Calculated properties

Na2GeS3 (P21/c)
functional: r2SCAN meta-GGA
shear modulus: 12.7 GPa
Young's modulus: 31.8 GPa
Poisson ratio: 0.25
density: 2.53 g/cm³
hydrostatic bulk modulus: 20.9 GPa
universal anisotropy index: 0.44
experimental value: density 2.51 g/cm³ (monoclinic)